r2SCAN-D4//ωB97X-D3(BJ) predicts that the gas-phase dissociation HfCl(NH2)2 → HfCl(NH2) + NH2 (remark: not checked against measurements; the spin-orbit correction may lower a closed shell slightly too much) has a bond dissociation energy at 0 K of 4.58 eV.

PBEsol (partly with r2SCAN force constants) + T-matrix and Boltzmann transport predicts that carbon substituting for gallium in zinc-blende gallium(III) phosphide (defects of charge +1 at 1×10²⁰ cm⁻³, 300 K, single-mode relaxation time approximation, no scattering by free electrons or holes) (remark: the same calculation in r2SCAN missed its lab check on dopants that give free carriers; the defect's scattering is probably a little low) has a 50% accumulation frequency of the lattice thermal conductivity of 1.6 THz and a phonon MFP Λ at κ_cum/κL = 50% of 610 nm.